intermetallic Ca$_{2}$NiIn$_{2}$ (space group C2/m, no. 12); r2SCAN; optical reflectivity R at 450 nm 57 %; optical reflectivity R at 550 nm 61 %; optical reflectivity R at 633 nm 63 %; optical reflectivity R at 650 nm 63 %